Calculated properties

With DFT-PBE, we obtain for the (101) surface of L10 PtZn (space group P4/mmm) a workfunction of 4.9 eV. Calculations on BaSr6O2(O2)5 (space group C2/m) with DFT-HSE06 yield a calculated energy band gap of 4.8 eV. With DFT-r2SCAN, we obtain for BiTaO4 (space group No. 2) a ρ_calc of 9.23 g cm⁻³, an energy relative to competing phases of 9 meV per atom and a cohesive energy per atom of 6.02 eV per atom. In experiments on BiTaO4 (phase not stated), the density is 9.149 g/cm³ (from XRD lattice parameters). Calculations on AlAsO4 (space group No. 155) with DFT-r2SCAN yield a net magnetic moment μ of 0.0 μB/atom. With r2SCAN+rVV10, we obtain for the CsCl-type NiIn(2 1 1) surface (no spin) a surface energy of 1.5 J m⁻². With r2SCAN (on a learned potential's structures, which DFT didn't relax again where its forces were small, with any size correction from that potential's own relaxations), we obtain for BaGeSi3O9 (space group No. 188) (ion: Cu, by: interstitial, directions: 1) a migration energy of interstitial copper of 1.43 eV. Calculations on RhInSn (space group No. 69) with DFT-r2SCAN yield a ΔHf of -0.4 eV per atom. With DFT-r2SCAN, we obtain for FeCoAlSi (space group No. 216) an atomic volume of 11 Å³ per atom. With DFT-r2SCAN, we obtain for Si: silicon with 3 C, 1 O and 1 H added, in charge state −1, structure 78bf70 an E − E_initial of -3.46 eV. Calculations on Na3MoO4I (space group No. 129) with r2SCAN+U yield a net magnetic moment μ of 0.0 μB/atom. With PET-OMat, on slabs that it relaxed and DFT didn't, we obtain for spinel CdAl2S4 a flatness of the Wulff polyhedron from surface slabs optimised solely by an ML potential of 1 and an elongation of the equilibrium crystal shape from slabs relaxed only with a machine-learning interatomic potential of 1. With DFT-r2SCAN, we obtain for the (001) surface of BaRh4Al2P2 (space group I4/mmm) a surface energy of 0.7 J m⁻². With r2SCAN, we obtain for BAs grown at 725 °C (anion share 0.6) with Be at a doping level of 10^19.7 cm⁻³ a log10 p (cm^-3) of 19.70, an acceptor transition level relative to the VBM of 0.0464 eV and a dopant chemical potential relative to saturation of 0.257 eV. Calculations on RbLiTl2O4 (space group No. 160) with DFT-r2SCAN yield a ρ_calc of 7.86 g cm⁻³, an energy relative to competing phases of 32 meV per atom and a cohesive energy per atom of 3.40 eV per atom. Calculations on the CsInZr2O6(0 0 1) surface (space group No. 2) with r2SCAN+rVV10 yield a surface energy of 0.4 J m⁻². With DFT-r2SCAN, we obtain for Ba3SiO5 (space group No. 140) a net magnetic moment μ of 0.0 μB/atom. With DFT-PBE, we obtain for AcPt (space group No. 221) a ΔHf of -1.0 eV per atom. With PBE, we obtain for the anion-first AlIn3P4/Ga4As3Sb interface with Zn–Se pairs and Ga4As3Sb under −0.5% strain (remark: positive if it keeps its carrier in the second material) a ΔECB of -0.0308 eV. With r2SCAN+rVV10, we obtain for Pd2ZrTe4 (space group No. 164) a ρ_calc of 8.19 g cm⁻³, an energy relative to competing phases of 113 meV per atom, a cohesive energy per atom of 4.11 eV per atom and a total DOS at the Fermi energy of 0.49 per eV per atom. Calculations on CeRuC2 (space group No. 38) with r2SCANh yield an atomic volume of 14 Å³ per atom. Calculations on Th2Ni2I (space group P-6m2) with r2SCAN+rVV10 yield a ρ_calc of 9.36 g cm⁻³, an energy relative to competing phases of 27 meV per atom, a cohesive energy per atom of 5.45 eV per atom and a total DOS at the Fermi energy of 0.62 per eV per atom. With r2SCAN, we obtain for BP, doped with 10^20.1 cm⁻³ Si, grown at 1100 °C with anion share 0 a log10 p (cm^-3) of 20.09, an acceptor transition level relative to the VBM of 0.0762 eV, a decimal logarithm of the solubility in atoms per cubic centimetre of 19.48 and a dopant chemical potential relative to saturation of 0.341 eV. Calculations on K2MgF4 (space group No. 139) with DFT-HSE06 yield a calculated energy band gap of 8.8 eV. Calculations on HfO2: monoclinic HfO2 with 1 Ag, 1 F and 1 H added, in charge state +2, structure fe22c6 with PBEsol yield an E − E_initial of -0.17 eV. With DFT-r2SCAN, we obtain for a neutral vacant O site in RbKBi2O6 (space group No. 148) (O-rich) an E_f of 1.5 eV. With DFT-PBE, we obtain for the (211) surface of LaAu (space group Pm-3m) a workfunction of 2.8 eV. With DFT-HSE06, we obtain for β-AgVO3 (space group No. 8) a calculated energy band gap of 2.7 eV. Calculations on TlSbO3 (space group No. 162) with an optimally tuned hybrid (PBE-based, with a spin-orbit correction) yield a calculated difference between the minimum direct gap and the fundamental gap with the optimally tuned hybrid functional of 0.29 eV. With DFT-r2SCAN, we obtain for Ra3Pd8 (space group No. 115) an atomic volume of 23 Å³ per atom. With r2SCAN+rVV10, we obtain for K3BO3 (space group No. 14) a ΔHf of -2.1 eV per atom. With DFT-r2SCAN, we obtain for the cubic Laves phase NaPt2(3 3 1) surface a surface energy of 1.4 J m⁻². Calculations on Ra2ZnMoO6 (space group Fm-3m) with DFT-r2SCAN yield a ΔHf of -2.5 eV per atom.